DFT results

* SiO2(101) (α-cristobalite, 4.9 single silanols/nm²), reaction Ge-O-H* + ZnEt2 → Ge-O-ZnEt* + C2H6 (next cycle's ligand exchange; following O-H* + GeCl4 → O-GeCl3* + HCl and then O-GeCl3* + H2O → O-GeCl2(OH)* + HCl and then O-GeCl2(OH)* + H2O → O-GeCl(OH)2* + HCl and then O-GeCl(OH)2* + H2O → O-Ge(OH)3* + HCl; the grafted Ge is bonded to one O of the surface), slab area 1.63 nm² per cell: transition-state theory on rev-vdW-DF2//r2SCAN+rVV10 (remark: r2SCAN+rVV10 missed its lab check on barriers) log10 of the barrier-crossing rate in s⁻¹ per vacant site from the gas phase at 100 °C and 1 Torr -2.1, log10 of the barrier-crossing rate in s⁻¹ per vacant site from the gas phase at 200 °C and 1 Torr -1.6, log10 of the barrier-crossing rate in s⁻¹ per vacant site from the gas phase at 300 °C and 1 Torr -1.2, log10 of the barrier-crossing rate in s⁻¹ per vacant site from the gas phase at 400 °C and 1 Torr -0.9, common logarithm of the rate coefficient in s⁻¹ for reaction from the adsorbed state at T = 100 °C 2.4, common logarithm of the rate coefficient in s⁻¹ for reaction from the adsorbed state at T = 200 °C 4.5